Calculated properties

r²SCAN run on Y₆Fe₂Al [Immm, No. 71] finished: density of electronic states at εF = 0.72 per eV per atom
r²SCAN run on La₂Pt₃Zn₆ [P6̄2m, No. 189] finished: density of electronic states at εF = 0.43 per eV per atom
r2SCAN+rVV10 run on Sr₄PdBi₈ [Pmm2, No. 25] finished: density of electronic states at εF = 0.35 per eV per atom
r²SCAN run on ZnInAl [P2₁/m, No. 11] finished: density of electronic states at εF = 0.31 per eV per atom
r²SCAN run on Sr₂PdZn₃ [Pmm2, No. 25] finished: density of electronic states at εF = 0.56 per eV per atom
r²SCAN run on AuGaAl [P4/nmm, No. 129] finished: density of electronic states at εF = 0.31 per eV per atom
r²SCAN run on La₅MgIn₆ [Immm, No. 71] finished: density of electronic states at εF = 0.58 per eV per atom
r²SCAN run on Ti₂RhPt₆ [C2/m, No. 12] finished: density of electronic states at εF = 0.72 per eV per atom